Calculated properties

AgLuS$_{2}$ (P3m1, trigonal) by HSE06 → theoretical E$_{g}$ 3.1 eV
GeMgNa$_{2}$S$_{4}$ (Pc, monoclinic) by r2SCAN, of the electrons alone, at long wavelengths → n$_{max}$ − n$_{min}$ 0.069, index of refraction (n) 2.061
P$_{8}$Pd (C2/m, monoclinic) by r2SCAN+rVV10 → net magnetization 0.0 μ_B/atom
MgGeTeO6 (P312) by r²SCAN → m$_{e}$* 0.39 m₀
GePb$_{3}$S$_{4}$ (Pm-3m, cubic) by HSE06 → theoretical E$_{g}$ 0.3 eV
PSiTh$_{2}$ (R-3m, rhombohedral) by r²SCAN → mass density 8.16 g cm⁻³, signed distance to the hull of all other phases (positive above) 5 meV/atom, cohesive energy per atom 6.21 eV per atom, electronic DOS g(E$_{F}$) 0.43 per eV per atom
rhombohedral zinc thioindate (R3m, rhombohedral) by optB86b-vdW → mass density 4.36 g cm⁻³, signed distance to the hull of all other phases (positive above) 64 meV/atom; vs measured: density 4.38 g/cm³ ((III)a layered polytype)
sodium zinc arsenate (I-4, tetragonal) by PBEsol → volume 14 A^3/atom